DFT results

According to r²SCAN+rVV10, NbOI2 (C2) has an averaged Nb self-IFC of 290 N/m, an averaged O self-IFC of 185 N/m and an averaged I self-IFC of 90 N/m.
At the r2SCAN level, Ag2MgGeS4 (I-4) shows an averaged Ag self-IFC of 44 N/m, an averaged Mg self-IFC of 109 N/m, an averaged Ge self-IFC of 249 N/m and an averaged S self-IFC of 139 N/m.
According to r2SCAN, orthorhombic NaTaO3 (Pnma) has an averaged Na self-IFC of 46 N/m, an averaged Ta self-IFC of 475 N/m and an averaged O self-IFC of 216 N/m.
At the r2SCAN level, 18H-silicon carbide (P3m1) shows an averaged Si self-IFC of 420 N/m and an averaged C self-IFC of 406 N/m.
According to r2SCAN, SrWON2 (Pca21) has an averaged Sr self-IFC of 103 N/m, an averaged W self-IFC of 604 N/m, an averaged O self-IFC of 173 N/m and an averaged N self-IFC of 293 N/m.
At the r²SCAN+U level, Y3VO6 (Cmc2_1) shows an averaged Y self-IFC of 237 N/m, an averaged V self-IFC of 284 N/m and an averaged O self-IFC of 172 N/m.
According to r2SCAN, α-boron suboxide has an averaged B self-IFC of 414 N/m and an averaged O self-IFC of 442 N/m.
At the r2SCAN level, scandium(III) sulfide (R-3) shows an averaged Sc self-IFC of 135 N/m and an averaged S self-IFC of 117 N/m.